With r2SCAN+SOC, we obtain for the C_i⁰ defect in AgCu9 (space group Cmmm) (50-atom host supercell) a density of states within about 0.4 eV of the Fermi level of 0.282 states/eV per atom.

With WC, we obtain for Hf4NiPtSi6 (space group Fmm2) (remark: doubtful: it includes the strain energy of another functional's geometry) an energy of mixing from Hf2NiSi3 and Hf2PtSi3 in the Fmmm structure of 1.567 meV/atom.

With DFT-r2SCAN, we obtain for the (11-20) surface plane of BaPtZn (space group P63/mmc) (6.6 Å slab) a density of states within about 0.2 eV of the Fermi level of 0.415 states/eV per atom.

With PET-OMat-S (machine-learned potential), we obtain for TiNbCo2Cu (space group Pmc21) (remark: doubtful: the cell and its end members may not have kept one structure) an energy of mixing from Ti2Co2Cu and Nb2Co2Cu in the P4/mbm structure of 4.047 meV/atom.

With r2SCAN+rVV10, we obtain for the Lu_Nb defect in Ba3SrNb2O9 (space group P-3m1) (1 out of 4) a net spin moment of the cell of 2 μB and a largest spin moment on one atom of 0.600 μB.

Calculations on Y2Ge3 (space group Immm) with optB88-vdW yield a density of states within about 0.2 eV of the Fermi level of 0.368 states/eV per atom.

With DFT-r2SCAN, we obtain for the V_Hf⁰ defect (14-fold site) in Hf6RuGa2 (space group P-62m) (27-atom host supercell) a density of states within about 0.4 eV of the Fermi level of 0.869 states/eV per atom.

Calculations on I substituting for Te (6-fold site) in GeAs2Te4 (space group R-3m) (1 in 16) with vdW-DF (remark: doubtful: it includes the strain energy of another functional's geometry) yield a substitution energy of -0.56 eV.

Calculations on the (100) surface plane of Ni4Au3 (space group I4/mmm) (6.9 Å slab) with DFT-HSE06 (remark: doubtful: the cells may be in different spin or electronic states, so their differences needn't come from the stated change) yield a magnetic moment of 0.55 μB/atom.

Calculations on a 2D sheet of Zr3TaS8 (space group R-3m) (N = 2 layers) with r2SCAN+D3(BJ) yield a mean distance to the nearest neighbour of 2.505 Å, a height between the outermost atoms of 8.935 Å and a mean spacing of the layers of 5.960 Å.

Calculations on the Br_O defect (site 1 of 2) in NiB2O4 (space group C2/c) (3.12% Br doping) with DFT-r2SCAN (remark: not the ground state) yield a net spin moment of the cell of 15 μB and a largest spin moment on one atom of 1.706 μB.

Calculations on the V_Co⁰ defect in CoCuSn2 (space group P-6m2) (32-atom host supercell) with DFT-HSE06 yield a density of states within about 0.4 eV of the Fermi level of 0.434 states/eV per atom.

With DFT-PBEsol, we obtain for the (100) surface plane of NaPdTl2F6 (space group I4/mmm) (11.9 Å slab) a density of states within about 0.2 eV of the Fermi level of 0.502 states/eV per atom.

Calculations on the (100) surface plane of YCuAs2 (space group I4/mmm) (3.9 Å slab) with GAM yield a work function of 3.94 eV.

Calculations on the Sn_Bi defect in CsKPb2Bi2 (space group Cm) (1 out of 12) with DFT-PBEsol (remark: doubtful: this method may have relaxed the cell to another structure than the given one) yield a substitution energy of 0.26 eV.

With DFT (LDA), we obtain for Hg2ZnCd3S2Se4 (space group P1) a volume of 25.6 Å³/atom.

With PET-OMat-S (machine-learned potential), we obtain for the (010) surface of MgNi5 (space group Cmmm) (10.7 Å film) a surface energy of 2.38 J/m2.

With HSE03, we obtain for the (11-20) surface plane of LaAuSn (space group P63mc) (4.8 Å slab) a theoretical smallest direct gap of 0.212 eV.

Calculations on the (001) surface plane of Sc3GeTe2 (space group Fddd) (18.0 Å slab) with DFT-PBEsol yield a work function of 3.79 eV.

With PET-OMat-S+D3(BJ) (machine-learned potential), we obtain for Sr2SCl2 (space group C2/m) a bulk modulus of 24 GPa.

With DFT-PBEsol, we obtain for the V_Te⁰ defect in La4SbAs2Te (space group P2/m) (32-atom host supercell) a density of states within about 0.4 eV of the Fermi level of 0.434 states/eV per atom.

Calculations on the (010) surface of LaSeO3F (space group P21/m) (3.7 Å film) with vdW-DF3-opt2 (remark: doubtful: it includes the strain energy of another functional's geometry) yield a surface energy of 0.53 J/m2.

With PET-OMAD-S (machine-learned potential), we obtain for HgCd4S2Se3 (space group Cm) a volume of 26.9 Å³/atom.

Calculations on the Si_Sb defect in Gd3Cu3Sb4 (space group I-43d) (1 out of 16) with HISS yield a net spin moment of the cell of 85 μB and a largest spin moment on one atom of 7.089 μB.